DFT results

wurtzite GaN (P63mc), B on Ga's site next to interstitial Li, charge +1, Cs symmetry, local vibrational mode: the 9th highest of 9, in a phonon gap; r²SCAN; angle of the mode eigenvector to the crystallographic c axis at the defect's lithium atom 46 degrees